When BeFeNiSi in No. 216 is calculated with DFT (LDA) (remark: doubtful: it includes the strain energy of another functional's geometry), the heat of formation is -0.59 eV/atom.

When a nanosheet of WMoVS6 in No. 8 (1 layer) is calculated with DFT (LDA) (remark: doubtful: it includes the strain energy of another functional's geometry), the heat of formation is -1.01 eV/atom.

We ran DFT (PBEsol) on FeCoSi4 in No. 166 and found that its heat of formation is -0.46 eV/atom.

We ran DFT (PBE) on CuAlHf2O6 in R3 and found that its heat of formation is -2.68 eV/atom.

We ran DFT (PBEsol) on CoPd2Ni5Si8 in No. 6 and found that its heat of formation is -0.59 eV/atom.

We ran DFT (r2SCAN) on a sheet of In2SeS in P63mc (1 layer) (remark: doubtful: it includes the strain energy of another functional's geometry) and found that its heat of formation is -0.68 eV/atom.

We ran DFT (r2SCAN) on CsNbWO6 in No. 74 and found that its heat of formation is -2.64 eV/atom.

We ran PET-OMat-S (machine-learned potential) on Ta5NbC6 in No. 10 and found that its heat of formation is -0.62 eV/atom.